Simulation summary

PBEsol gives Zn6TiO8 [Fm-3m] (-0.75% uniaxial strain along [111]) a strain energy of 0.326 meV atom⁻¹ and a tension-positive uniaxial stress of -1.351 GPa.
HSE06 gives BaSrAg2SbAs [C2/m] a calculated band gap of 0.57 eV.
r²SCAN+rVV10 gives barium aluminum niobate (Ba2AlNbO6) [Fm-3m] a formation energy from the elements of -3.31 eV atom⁻¹.
HISS predicts that CuAgTe4O10 [P-1] has a net magnetic moment μ of 0.00 μB per atom.
PET-MAD-S 1.6 (machine-learned potential) gives Cu2ZnSnSe3Te [Cm] (biaxially strained by +2.4% in the (001) plane) a volume of 24.9 A^3/atom.
GAM gives CsRbHOCl [P1] a Debye temperature from elastic constants of 125.3 K.
revPBE0 gives kesterite copper zinc tin sulphide a calculated band gap of 2.02 eV.
r2SCAN predicts that AlGa3TiO8 [Cm] has a calculated E_g^dir of 3.014 eV.